DFT results

Formula & Symmetry & System & Theory & Result \\
\hline
HfZr3O & Pm-3m & - & PBEsol & near-Fermi-level density of states (DOS, window half-width ≈ 0.4 eV) 0.829 states/eV per atom; Voigt–Reuss–Hill shear modulus 73.68 GPa; Young's modulus (Voigt–Reuss–Hill average) 188.2 GPa; elastic tensor component C11 220.3 GPa; elastic tensor component C12 101.0 GPa; elastic tensor component C44 84.87 GPa \\
Mn₂Ga₅ & P4/mbm, tetragonal & Cr_Mn, 1 in every 12 substituted & PBEsol & near-Fermi-level density of states (DOS, window half-width ≈ 0.4 eV) 0.446 states/eV per atom; spin polarization ratio near the Fermi energy -15.24 %; net magnetic moment of the simulation cell (spin only) 24.46 μ_B; maximum spin magnetic moment on a single atom 2.281 μ_B \\